First-principles data

| Formula | Symmetry | System | Theory | Remark | Result |
|---|---|---|---|---|---|
| cubic perovskite TlNiF3 | Pm-3m | - | DFT (LDA) | - | highest spin moment of any atom 1.519 μ_B |
| thallium(I) oxide | R$\bar{3}$m, #166 | - | SCAN | - | theoretical band gap E$_g$ 0.76 eV |
| C$_8$H$_6$N$_2$O$_2$Te$_4$ | P$\bar{1}$, #2 | at 4 GPa | DFT (LDA) | - | mean density of states in a window of roughly ±0.4 eV centred on E$_F$ 0.056 states/eV per atom |
| CoZrHf$_2$ | Cmc2$_1$, #36 | -2.4% uniaxial strain along [100] | HISS | - | theoretical band gap E$_g$ 0.00 eV |
| Y5Rh2O12 | C2/m | at 4 GPa | DFT-r2SCAN | - | maximum first-shell bond length around yttrium 2.375 Å; relative volume change -2.308 % |
| AlNi2Cu5 | C2/m | at 20 GPa | DFT-r2SCAN | - | mean density of states in a window of roughly ±0.2 eV centred on E$_F$ 0.350 states/eV per atom |
| CaSrS$_2$O$_8$ | R$\bar{3}$, #148 | +1.6% uniaxial strain along [0001] | LAK | - | effective mass of electrons 0.48 m₀ |
| Zn$_4$Cu$_3$Ag | P4/mmm, #123 | - | r2SCAN+D3(BJ) | - | mean density of states in a window of roughly ±0.2 eV centred on E$_F$ 0.229 states/eV per atom |
| Ti$_6$NO | R$\bar{3}$, #148 | - | SevenNet-l3i5 (machine-learned potential) | without LO-TO splitting | highest-frequency Γ mode without LO–TO splitting 476 cm-1 |
| Ni$_3$PdV$_2$ | P4/mmm, #123 | - | PET-OMat-S (machine-learned potential) | - | average volume per atom 12.3 A^3/atom |
| C4Cl3CoO4Ge | R3 | - | rVV10 | doubtful | direction-averaged hole mass m$_h$ (harmonic mean) 8.201 m₀ |
| MgNb$_4$C$_2$As | P$\bar{6}$m2, #187 | - | PET-OMAD-S (machine-learned potential) | - | modulus of rigidity (Hill average) 82.92 GPa; VRH Young's modulus 206.8 GPa; elastic stiffness c11 254.4 GPa; elastic stiffness c12 72.24 GPa; elastic stiffness c13 90.91 GPa; elastic stiffness c33 211.7 GPa |